reaction Ru(acac)2(CO)2* → Ru(CH3C(O)CC(CH3)O)(acac)(CO)2* + H* on Al-terminated RuAl(100) precovered with 1.9 CH3CH(CH2)CH3 per nm², 1.61 nm² cell, acac: acetylacetonate by harmonic transition-state theory on rev-vdW-DF2 (remark: this method missed its lab check on clean surfaces' barriers; may be too fast, as any rise to the separated fragments isn't counted) → base-10 logarithm of the forward reaction rate constant in s⁻¹ at 200 °C 2.9, base-10 logarithm of the forward reaction rate constant in s⁻¹ at 300 °C 4.6, base-10 logarithm of the forward reaction rate constant in s⁻¹ at 400 °C 5.8
the reaction Al(CH3)2(Cp)* → Al(CH3)(Cp)* + CH3* on Al-terminated θ-CuAl2(001) by harmonic transition-state theory on optB88-vdW//rev-vdW-DF2 (remark: the same calculation in rev-vdW-DF2 missed its lab check on barriers; an adsorbate's ring lies on the surface, and has nearly left its metal) → base-10 logarithm of the forward reaction rate constant in s⁻¹ at 200 °C 12.6, base-10 logarithm of the forward reaction rate constant in s⁻¹ at 300 °C 12.7, base-10 logarithm of the forward reaction rate constant in s⁻¹ at 400 °C 12.8
the reaction TiCpCl3* + SiCl3* → TiCpCl2* + SiCl4* on Si/Ti-terminated Ti5Si3(0001) by harmonic transition-state theory on optB88-vdW//rev-vdW-DF2 (remark: the same calculation in rev-vdW-DF2 missed its lab check on barriers; the program warned about an electronic state; close to its periodic image, so may depend on the cell's size; only an estimate, as no saddle converged) → lg(k_f/s⁻¹) at 200 °C, site-normalised, unit coverages -5.1, lg(k_f/s⁻¹) at 300 °C, site-normalised, unit coverages -1.7, lg(k_f/s⁻¹) at 400 °C, site-normalised, unit coverages 0.6
reaction dmap* → CH3CHCH2N(CH3)CH3* + O* on Ni/Si-terminated NiSi(010) (axes b < a < c), dmap: 1-dimethylamino-2-propoxide by harmonic transition-state theory on rev-vdW-DF2 (remark: this method missed its lab check on barriers) → base-10 logarithm of the forward reaction rate constant in s⁻¹ at 200 °C 0.3, base-10 logarithm of the forward reaction rate constant in s⁻¹ at 300 °C 2.6, base-10 logarithm of the forward reaction rate constant in s⁻¹ at 400 °C 4.3, log10 of the reverse rate constant in s⁻¹ at 300 °C, per site at unit coverages -8.1